Computed values

Compound; Space group; Case; Method; Remark; Activation energy for Co-vacancy-mediated diffusion at equilibrium under Co-rich conditions, referenced to the most stable site [eV]; Co-rich equilibrium activation enthalpy of diffusion via V_Si, with its most stable site as the zero of energy [eV]; Si-rich equilibrium activation enthalpy of diffusion via V_Co, with its most stable site as the zero of energy [eV]; Activation energy for Si-vacancy-mediated diffusion at equilibrium under Si-rich conditions, referenced to the most stable site [eV]
CoSi2 (cobalt disilicide); #225; Ag solute, rich limits set by the pure elements or spontaneous vacancies, ignoring other compounds; PBEsol on r2SCAN geometries; "the same calculation in r2SCAN missed its lab check; this route is in doubt"; 5.57; 2.28; 2.78; 4.70